Computed values

Q: What does r2SCAN on r2SCAN+rVV10 geometries give for a β-Ga2O3(100) slab in vacuum (6 cation layers, bulk space group C2/m) (planes indexed in a 12.2 × 3.0 × 5.8 Å lattice, (2×1) surface mesh, loading of 2 H2O/35 Å² on each face) (remark: not checked against measurements)?
A: The energy relative to the bulk β (C2/m) phase and free H2O at 0 K is 6.7 meV per cation.